{"formula": "AB-type thermal ALD of Pt on the Pt(111) surface (A = Pt(CH3)2(cod), B = H2O2)", "case": "doses: 10 Pa for 2 s then 100 Pa for 10 s, with 5 s purges, cod: 1,5-cyclooctadiene", "xc": "a mean-field microkinetic model on RPBE//rev-vdW-DF2 (worse than guessing on published processes)", "remark": "this model missed its lab check; the precursor already loosens a ligand as it lands; the model has no sink for the precursor's carbon, so any that stays limits growth; saturation is unsure, as dense layers rebuild the surface; no growth of Pt; that may be false, as this functional puts deposition too far uphill", "net Pt GPC at 100 °C [atoms/nm²]": 0.00, "net Pt GPC at 200 °C [atoms/nm²]": -0.096}